{"formula": "InTe", "sg": "P4/m, tetragonal", "xc": "r2SCAN+rVV10", "centroid of the occupied Te 5p PDOS (E_F = 0) [eV]": -3.17}
{"formula": "Rb2MnNp2Te6", "sg": "C2/m, monoclinic", "xc": "r2SCAN+rVV10", "centroid of the occupied Np 5f PDOS (E_F = 0) [eV]": -0.93, "Te 5s orbital occupancy per atom": 1.7, "centroid of the occupied Te 5s PDOS (E_F = 0) [eV]": -10.41, "Te 5p orbital occupancy per atom": 4.6, "centroid of the occupied Te 5p PDOS (E_F = 0) [eV]": -1.99}
{"formula": "Y6Si2SeS3", "sg": "C2/m, monoclinic", "xc": "DFT (r2SCAN)", "centroid of the occupied S 3p PDOS (E_F = 0) [eV]": -4.98}
{"formula": "Na4UZr3Te8", "sg": "R-3m, rhombohedral", "xc": "r2SCAN+rVV10", "centroid of the occupied Te 5s PDOS (E_F = 0) [eV]": -11.86, "Te 5p orbital occupancy per atom": 4.7, "centroid of the occupied Te 5p PDOS (E_F = 0) [eV]": -3.50}
{"formula": "AuGaBi3", "sg": "Ima2", "xc": "r2SCAN+rVV10", "centroid of the occupied Bi 6s PDOS (E_F = 0) [eV]": -10.93, "Bi 6p orbital occupancy per atom": 3.1, "centroid of the occupied Bi 6p PDOS (E_F = 0) [eV]": -2.79}
{"formula": "InTa3Se6", "sg": "P63/mcm, hexagonal", "xc": "r2SCAN+rVV10", "centroid of the occupied Se 4p PDOS (E_F = 0) [eV]": -3.40}
{"formula": "Cu2HgSnTeS3", "sg": "Cm, monoclinic", "xc": "DFT (r2SCAN)", "centroid of the occupied S 3p PDOS (E_F = 0) [eV]": -4.06}
{"formula": "La2YHfAs4", "sg": "P2/m, monoclinic", "xc": "r2SCAN+rVV10", "centroid of the occupied As 4s PDOS (E_F = 0) [eV]": -10.83, "As 4p orbital occupancy per atom": 3.8, "centroid of the occupied As 4p PDOS (E_F = 0) [eV]": -2.85}
{"formula": "LaScS2", "sg": "R3m, rhombohedral", "xc": "DFT (r2SCAN)", "centroid of the occupied S 3p PDOS (E_F = 0) [eV]": -4.92}
{"formula": "BaEuZnTe3", "sg": "Cmcm, orthorhombic", "xc": "r2SCAN+rVV10", "centroid of the occupied Zn 3d PDOS (E_F = 0) [eV]": -8.39, "Te 5s orbital occupancy per atom": 1.8, "centroid of the occupied Te 5s PDOS (E_F = 0) [eV]": -11.83, "Te 5p orbital occupancy per atom": 4.9, "centroid of the occupied Te 5p PDOS (E_F = 0) [eV]": -3.25}
{"formula": "Ta2VTe2Se4", "sg": "P3m1, trigonal", "xc": "r2SCAN+rVV10", "centroid of the occupied Te 5p PDOS (E_F = 0) [eV]": -2.74, "Se 4p orbital occupancy per atom": 4.4, "centroid of the occupied Se 4p PDOS (E_F = 0) [eV]": -3.19}
{"formula": "Sc6As3P2Te", "sg": "C2/m, monoclinic", "xc": "DFT (r2SCAN)", "centroid of the occupied P 3p PDOS (E_F = 0) [eV]": -3.07, "Te 5s orbital occupancy per atom": 1.7, "centroid of the occupied Te 5s PDOS (E_F = 0) [eV]": -12.55, "Te 5p orbital occupancy per atom": 4.6, "centroid of the occupied Te 5p PDOS (E_F = 0) [eV]": -4.13}
{"formula": "GdTe2", "sg": "P4/nmm, tetragonal", "xc": "r2SCAN+rVV10", "centroid of the occupied Te 5p PDOS (E_F = 0) [eV]": -3.31}
{"formula": "Ba2Ga2As2P", "sg": "C2/m", "xc": "r2SCAN+rVV10", "centroid of the occupied As 4s PDOS (E_F = 0) [eV]": -11.04, "As 4p orbital occupancy per atom": 4.1, "centroid of the occupied As 4p PDOS (E_F = 0) [eV]": -3.18, "P 3p orbital occupancy per atom": 4.5, "centroid of the occupied P 3p PDOS (E_F = 0) [eV]": -2.74}
{"formula": "BaAl2Sb2", "sg": "R-3m, rhombohedral", "xc": "r2SCAN+rVV10", "centroid of the occupied Sb 5p PDOS (E_F = 0) [eV]": -3.09}
{"formula": "V4SbSe8", "sg": "I-4m2", "xc": "DFT (r2SCAN)", "centroid of the occupied Se 4p PDOS (E_F = 0) [eV]": -3.20}
{"formula": "La4Sb3S", "sg": "P2/c, monoclinic", "xc": "r2SCAN+rVV10", "centroid of the occupied Sb 5p PDOS (E_F = 0) [eV]": -2.26, "S 3p orbital occupancy per atom": 4.7, "centroid of the occupied S 3p PDOS (E_F = 0) [eV]": -4.23}
{"formula": "Y4ScTe5", "sg": "I4/m", "xc": "r2SCAN+rVV10", "centroid of the occupied Te 5p PDOS (E_F = 0) [eV]": -4.65}
{"formula": "Nb2PdSe2S4", "sg": "C2/m, monoclinic", "xc": "r2SCAN+rVV10", "centroid of the occupied S 3p PDOS (E_F = 0) [eV]": -3.46}
{"formula": "Y5Sn3C", "sg": "P63/mcm", "xc": "DFT (r2SCAN)", "centroid of the occupied C 2p PDOS (E_F = 0) [eV]": -1.79}
{"formula": "CuGaSe2", "sg": "P3m1, trigonal", "xc": "DFT (r2SCAN)", "centroid of the occupied Se 4p PDOS (E_F = 0) [eV]": -4.51}
{"formula": "Hf2Ti4Al3C3", "sg": "C2/c, monoclinic", "xc": "DFT (r2SCAN)", "centroid of the occupied C 2p PDOS (E_F = 0) [eV]": -3.54}
{"formula": "SrSnSb2", "sg": "I4/mcm, tetragonal", "xc": "r2SCAN+rVV10", "centroid of the occupied Sb 5p PDOS (E_F = 0) [eV]": -2.16}
{"formula": "Ti4GeAs7", "sg": "Pm, monoclinic", "xc": "DFT (r2SCAN)", "centroid of the occupied As 4s PDOS (E_F = 0) [eV]": -11.22, "As 4p orbital occupancy per atom": 3.5, "centroid of the occupied As 4p PDOS (E_F = 0) [eV]": -3.69}
{"formula": "La5Ge2Sb2", "sg": "Cmce", "xc": "r2SCAN+rVV10", "centroid of the occupied Ge 4p PDOS (E_F = 0) [eV]": -1.72, "Sb 5s orbital occupancy per atom": 1.5, "centroid of the occupied Sb 5s PDOS (E_F = 0) [eV]": -9.21, "Sb 5p orbital occupancy per atom": 3.7, "centroid of the occupied Sb 5p PDOS (E_F = 0) [eV]": -2.44}
{"formula": "ordered Ag2Te0.5Se2.5", "sg": "I4/m, tetragonal", "xc": "DFT (r2SCAN)", "centroid of the occupied Se 4p PDOS (E_F = 0) [eV]": -3.03}
{"formula": "Y4Mo2Al3C3", "sg": "C2/c", "xc": "DFT (r2SCAN)", "centroid of the occupied C 2p PDOS (E_F = 0) [eV]": -3.17}
{"formula": "Sc5AsS5", "sg": "C2/m, monoclinic", "xc": "DFT (r2SCAN)", "centroid of the occupied S 3p PDOS (E_F = 0) [eV]": -4.56}
{"formula": "La2Bi2TeSe", "sg": "P4mm", "xc": "r2SCAN+rVV10", "centroid of the occupied Bi 6p PDOS (E_F = 0) [eV]": -2.30, "Te 5s orbital occupancy per atom": 1.6, "centroid of the occupied Te 5s PDOS (E_F = 0) [eV]": -10.80, "Te 5p orbital occupancy per atom": 4.4, "centroid of the occupied Te 5p PDOS (E_F = 0) [eV]": -2.48, "Se 4p orbital occupancy per atom": 4.6}
{"formula": "TlReCl6", "sg": "R-3", "xc": "r2SCAN+rVV10", "centroid of the occupied Cl 3p PDOS (E_F = 0) [eV]": -2.94}
{"formula": "CaLa3Bi4", "sg": "Pm-3m, cubic", "xc": "r2SCAN+rVV10", "centroid of the occupied Bi 6p PDOS (E_F = 0) [eV]": -1.17}
{"formula": "Rb2MgU2S6", "sg": "C2/m, monoclinic", "xc": "r2SCAN+rVV10", "centroid of the occupied S 3p PDOS (E_F = 0) [eV]": -3.20}